When rhombohedral InGaZnO4 (R3m) with Ge substituting for 25% of the Zn (3.1×10²¹ dopants per cm³) (host crystal with unmixed Ga and Zn layers at its undoped r2SCAN lattice constants, regularly spaced neutral dopants, without spin-orbit effects) is calculated with HSE06 on r2SCAN geometries (remark: this method missed its lab check), the calculated ΔEg (undoped host, same electron density, jellium background) is -0.433 eV, the optical bandgap increase of the undoped host with as many excess electrons in a homogeneous neutralizing background is 2.531 eV, the electron optical mass in the jellium-doped pure host at equal carrier density is 0.707 m₀ and the bare free-carrier plasmon energy of the impurity-free host with the same number of added electrons in jellium is 3.46 eV.
When InP (F-43m) with Se on 3.7% of the P sites (7.3×10²⁰ cm⁻³) (periodic array of neutral dopants, at the undoped r2SCAN+rVV10 lattice, no spin-orbit coupling) is calculated with TASK on r2SCAN geometries (remark: the same calculation in HSE06 missed its lab check), the calculated ΔEg (undoped host, same electron density, jellium background) is -0.026 eV.
When Mg-doped GaAs (F-43m, 8.1×10²⁰ cm⁻³, 3.7% of Ga sites substituted) (neutral dopants on a regular lattice, r2SCAN cell of the dopant-free crystal, SOC off) is calculated with r²SCAN (remark: the same calculation in HSE06 missed its lab check), the calculated band gap change of the undoped host at the same hole concentration in a jellium background is 0.007 eV, the optical band gap widening (undoped host, same hole concentration, jellium background) is 0.477 eV, the optical effective mass m*_opt of the dopant-free host with as many holes and a uniform neutralizing background is 0.415 m₀ and the unscreened plasmon energy of the undoped host at matched hole density in a homogeneous neutralizing background is 1.64 eV.
When 4H-SiC (P63mc) doped with arsenic to 3.0×10²¹ cm⁻³ (6.25% of the silicon sites) (ordered neutral k-site dopants, 4 C neighbors, undoped-host lattice (r2SCAN), site sym. 3m, w/o SOC) is calculated with LAK on r2SCAN geometries (remark: the same calculation in HSE06 missed its lab check; another form is close in energy, and other methods may prefer it), the calculated ΔEg (undoped host, same electron density, jellium background) is -0.080 eV, the electron optical mass in the jellium-doped pure host at equal carrier density is 0.517 m₀ and the bare free-carrier plasmon energy of the impurity-free host with the same number of added electrons in jellium is 2.84 eV.
We ran r²SCAN on β-Ga2O3:Hf (C2/m, [Hf] = 6.3×10²⁰ cm⁻³, on 1.67% of Ga sites) (dopants: neutral and periodic, site neighbors: 6 O, lattice: undoped r2SCAN, SOC: off) (remark: the same calculation in HSE06 missed its lab check) and found that its calculated ΔEg (undoped host, same electron density, jellium background) is -0.008 eV, its optical bandgap increase of the undoped host with as many excess electrons in a homogeneous neutralizing background is 0.840 eV, its electron optical mass in the jellium-doped pure host at equal carrier density is 0.389 m₀ and its bare free-carrier plasmon energy of the impurity-free host with the same number of added electrons in jellium is 1.50 eV.
When InP (space group F-43m) doped with Ge to 1.2×10²¹ cm⁻³ (6.25% substitution of P) (ordered doping with neutral centers, lattice parameters constrained to undoped r2SCAN+rVV10 values, excluding spin-orbit coupling) is calculated with TASK on r2SCAN geometries (remark: the same calculation in HSE06 missed its lab check), the calculated band gap change of the undoped host at the same hole concentration in a jellium background is 0.030 eV, the optical band gap widening (undoped host, same hole concentration, jellium background) is 0.529 eV, the optical effective mass m*_opt of the dopant-free host with as many holes and a uniform neutralizing background is 0.526 m₀ and the unscreened plasmon energy of the undoped host at matched hole density in a homogeneous neutralizing background is 1.79 eV.
We ran HSE06 on r2SCAN geometries on Cd-doped GaAs (F-43m, 6.9×10²⁰ cm⁻³, 3.12% of Ga sites substituted) (neutral dopants on a regular lattice, r2SCAN cell of the dopant-free crystal, SOC off) (remark: this method missed its lab check) and found that its calculated band gap change of the undoped host at the same hole concentration in a jellium background is -0.017 eV, its optical band gap widening (undoped host, same hole concentration, jellium background) is 0.424 eV, its optical effective mass m*_opt of the dopant-free host with as many holes and a uniform neutralizing background is 0.401 m₀ and its unscreened plasmon energy of the undoped host at matched hole density in a homogeneous neutralizing background is 1.54 eV.
We ran TASK on r2SCAN geometries on crystalline InGaZnO4 (R3m) containing 7.7×10²⁰ cm⁻³ of substitutional Hf on 6.25% of the In positions (crystal with Ga and Zn in separate layers, periodic array of neutral dopants, at the undoped r2SCAN lattice, site symmetry 3m, no spin-orbit coupling) (remark: the same calculation in HSE06 missed its lab check; another form is close in energy, and other methods may prefer it) and found that its calculated ΔEg (undoped host, same electron density, jellium background) is -0.023 eV, its optical bandgap increase of the undoped host with as many excess electrons in a homogeneous neutralizing background is 0.906 eV, its electron optical mass in the jellium-doped pure host at equal carrier density is 0.399 m₀ and its bare free-carrier plasmon energy of the impurity-free host with the same number of added electrons in jellium is 1.63 eV.
We ran TASK on r2SCAN geometries on Mo-doped ZnO (P63mc, 2.08% of Zn sites substituted, 8.8×10²⁰ cm⁻³) (neutral dopants on a regular lattice, r2SCAN cell of the dopant-free crystal, SOC off) (remark: the same calculation in HSE06 missed its lab check) and found that its calculated ΔEg (undoped host, same electron density, jellium background) is -0.093 eV, its optical bandgap increase of the undoped host with as many excess electrons in a homogeneous neutralizing background is 1.509 eV, its electron optical mass in the jellium-doped pure host at equal carrier density is 0.503 m₀ and its bare free-carrier plasmon energy of the impurity-free host with the same number of added electrons in jellium is 2.20 eV.
We ran LAK on r2SCAN geometries on ZnO (P63mc) with La on 2.78% of the Zn sites (1.2×10²¹ cm⁻³) (periodic array of neutral dopants, at the undoped r2SCAN lattice, no spin-orbit coupling) (remark: the same calculation in HSE06 missed its lab check) and found that its calculated ΔEg (undoped host, same electron density, jellium background) is -0.009 eV, its optical bandgap increase of the undoped host with as many excess electrons in a homogeneous neutralizing background is 1.313 eV, its electron optical mass in the jellium-doped pure host at equal carrier density is 0.469 m₀ and its bare free-carrier plasmon energy of the impurity-free host with the same number of added electrons in jellium is 1.86 eV.
We ran HSE06 on r2SCAN geometries on Ge-doped GaAs (F-43m, 6.9×10²⁰ cm⁻³, 3.12% of Ga sites substituted) (neutral dopants on a regular lattice, r2SCAN cell of the dopant-free crystal, SOC off) (remark: this method missed its lab check) and found that its calculated ΔEg (undoped host, same electron density, jellium background) is -0.016 eV.
We ran LAK on r2SCAN geometries on P-doped SiGe (F-43m, 7.3×10²⁰ cm⁻³, 3.12% of Ge sites substituted) (ordered alloy supercell, periodic charge-neutral doping, pristine r2SCAN lattice constants, SOC not included) (remark: the same calculation in HSE06 missed its lab check) and found that its calculated ΔEg (undoped host, same electron density, jellium background) is -0.003 eV, its electron optical mass in the jellium-doped pure host at equal carrier density is 0.376 m₀ and its bare free-carrier plasmon energy of the impurity-free host with the same number of added electrons in jellium is 1.64 eV.
When 4H-SiC (P63mc) doped with antimony to 1.3×10²¹ cm⁻³ (2.78% of the carbon sites) (neutral dopant in a periodic supercell, hexagonal site with 4 Si neighbors, undoped r2SCAN lattice parameters, 3m site symmetry, without SOC) is calculated with HSE06 on r2SCAN geometries (remark: this method missed its lab check; another form is close in energy, and other methods may prefer it), the calculated ΔEg (undoped host, same electron density, jellium background) is -0.046 eV, the electron optical mass in the jellium-doped pure host at equal carrier density is 0.427 m₀ and the bare free-carrier plasmon energy of the impurity-free host with the same number of added electrons in jellium is 2.08 eV.
When SiGe (F-43m) with Tl on 6.25% of the Ge sites (1.5×10²¹ cm⁻³) (ordered alloy, periodic array of neutral dopants, at the undoped r2SCAN lattice, no spin-orbit coupling) is calculated with TASK on r2SCAN geometries (remark: the same calculation in HSE06 missed its lab check), the calculated band gap change of the undoped host at the same hole concentration in a jellium background is 0.035 eV, the optical effective mass m*_opt of the dopant-free host with as many holes and a uniform neutralizing background is 0.322 m₀ and the unscreened plasmon energy of the undoped host at matched hole density in a homogeneous neutralizing background is 2.50 eV.
When Ta-doped β-Ga2O3 (C2/m, 4.17% of Ga sites substituted, 1.6×10²¹ cm⁻³) (dopants: neutral and periodic, site neighbors: 6 O, lattice: undoped r2SCAN, SOC: off) is calculated with HSE06 on r2SCAN geometries (remark: this method missed its lab check), the calculated ΔEg (undoped host, same electron density, jellium background) is -0.168 eV, the optical bandgap increase of the undoped host with as many excess electrons in a homogeneous neutralizing background is 1.290 eV, the electron optical mass in the jellium-doped pure host at equal carrier density is 0.450 m₀ and the bare free-carrier plasmon energy of the impurity-free host with the same number of added electrons in jellium is 2.20 eV.
We ran TASK on r2SCAN geometries on 0.463 at.% As-substituted Si (Fd-3m, impurity density 2.3×10²⁰ cm⁻³) (neutral dopants on a regular lattice, r2SCAN cell of the dopant-free crystal, SOC off) (remark: the same calculation in HSE06 missed its lab check) and found that its calculated ΔEg (undoped host, same electron density, jellium background) is -0.005 eV, its electron optical mass in the jellium-doped pure host at equal carrier density is 0.294 m₀ and its bare free-carrier plasmon energy of the impurity-free host with the same number of added electrons in jellium is 1.04 eV.
We ran TASK on r2SCAN geometries on 4H-SiC (P63mc) doped with phosphorus to 1.0×10²¹ cm⁻³ (2.08% of the silicon sites) (ordered neutral k-site dopants, 4 C neighbors, undoped-host lattice (r2SCAN), site sym. 3m, w/o SOC) (remark: the same calculation in HSE06 missed its lab check; another form is close in energy, and other methods may prefer it) and found that its calculated ΔEg (undoped host, same electron density, jellium background) is -0.026 eV, its electron optical mass in the jellium-doped pure host at equal carrier density is 0.417 m₀ and its bare free-carrier plasmon energy of the impurity-free host with the same number of added electrons in jellium is 1.83 eV.
When diamond-cubic Ge (Fd-3m) with 3.12% of its atoms replaced by Al (1.4×10²¹ cm⁻³) (periodic dopants in the neutral charge state, undoped r2SCAN lattice vectors, spin-orbit effects omitted, bottom of the conduction band taken at L) is calculated with HSE06 on r2SCAN geometries (remark: this method missed its lab check; the band edge that is followed isn't the host's outermost in this method), the calculated band gap change of the undoped host at the same hole concentration in a jellium background is -0.017 eV.
When 2H-phase MoS2 (P63/mmc) with 12.5% substitution of Re for Mo (dopant density 2.3×10²¹ cm⁻³) (bulk layered host at its undoped r2SCAN+rVV10 lattice constants, regularly spaced neutral dopants, without spin-orbit effects) is calculated with LAK on r2SCAN+rVV10 geometries (remark: the same calculation in HSE06 missed its lab check), the calculated ΔEg (undoped host, same electron density, jellium background) is -0.004 eV.
We ran HSE06 on r2SCAN geometries on InP (F-43m) with Se on 6.25% of the P sites (1.2×10²¹ cm⁻³) (periodic array of neutral dopants, at the undoped r2SCAN+rVV10 lattice, no spin-orbit coupling) (remark: this method missed its lab check) and found that its calculated ΔEg (undoped host, same electron density, jellium background) is -0.054 eV.
When 4H-SiC (P63mc) doped with arsenic to 1.3×10²¹ cm⁻³ (2.78% of the carbon sites) (neutral dopant in a periodic supercell, hexagonal site with 4 Si neighbors, undoped r2SCAN lattice parameters, 3m site symmetry, without SOC) is calculated with LAK on r2SCAN geometries (remark: the same calculation in HSE06 missed its lab check; another form is close in energy, and other methods may prefer it), the calculated ΔEg (undoped host, same electron density, jellium background) is -0.034 eV, the electron optical mass in the jellium-doped pure host at equal carrier density is 0.454 m₀ and the bare free-carrier plasmon energy of the impurity-free host with the same number of added electrons in jellium is 2.02 eV.
We ran HSE06 on r2SCAN geometries on GaN (P63mc) with Be on 6.25% of the Ga sites (2.7×10²¹ cm⁻³) (periodic array of neutral dopants, at the undoped r2SCAN lattice, no spin-orbit coupling) (remark: this method missed its lab check) and found that its calculated band gap change of the undoped host at the same hole concentration in a jellium background is -0.048 eV, its optical band gap widening (undoped host, same hole concentration, jellium background) is 0.483 eV, its optical effective mass m*_opt of the dopant-free host with as many holes and a uniform neutralizing background is 1.26 m₀ and its unscreened plasmon energy of the undoped host at matched hole density in a homogeneous neutralizing background is 1.74 eV.
We ran HSE06 on r2SCAN geometries on Bi-doped SiGe (F-43m, 3.7×10²⁰ cm⁻³, 1.56% of Ge sites substituted) (ordered alloy supercell, periodic charge-neutral doping, pristine r2SCAN lattice constants, SOC not included) (remark: this method missed its lab check) and found that its calculated ΔEg (undoped host, same electron density, jellium background) is -0.015 eV, its electron optical mass in the jellium-doped pure host at equal carrier density is 0.324 m₀ and its bare free-carrier plasmon energy of the impurity-free host with the same number of added electrons in jellium is 1.25 eV.
When InAs (F-43m) with Te on 6.25% of the As sites (1.1×10²¹ cm⁻³) (periodic array of neutral dopants, at the undoped r2SCAN+rVV10 lattice, no spin-orbit coupling) is calculated with LAK on r2SCAN geometries (remark: the same calculation in HSE06 missed its lab check), the calculated ΔEg (undoped host, same electron density, jellium background) is -0.014 eV.